First-principles data

[DFT-r2SCAN] IrCo₆Ni₅ (space group Immm), (001) facet, 5.2 Å slab: net magnetization = 1.43 μB/atom
[DFT-r2SCAN] Y₂Ni₄ZnAs₃ (space group P4̄m2), neutral nickel vacancy (VNi) (site 1 of 3), pure-element reservoirs, 30-atom supercell: formation enthalpy = 0.51 eV